Simulation summary

formula & space group & functional & mean separation ⟨d⟩ between nickel and its 5 closest neighbors [angstrom] \\
\hline
monoclinic Ni2Ge3O8 & C2/m & HSE06 & 2.046 \\